As_Al near the interface of Al2O3-capped, cation-terminated In0.5Ga0.5As(001) (1.5 Å into the amorphous Al2O3 from interface 1, the upper cation-terminated (001) face of In0.5Ga0.5As against Al2O3, at a site bonded to 4 O) was studied in r²SCAN (remark: one site in one model; one charge is only metastable; not converged with the cell's size; the same calculation in HSE06 missed its lab check), where its trap energy ET − EV for the 0/-1 transition, with respect to the In0.5Ga0.5As valence band equals 1.25 eV.